{"formula": "O vacancy in the vicinity of the a-SiO2/a-Al2O3 interface", "case": "d_int = 2.6 Å (in a-Al2O3, from interface #1)", "xc": "HISS", "remark": "one site in one model; the glass itself may hold the carrier; the same calculation in HSE06 missed its lab check", "(0/-2) charge transition level above the a-Al2O3 VBM [eV]": 6.33}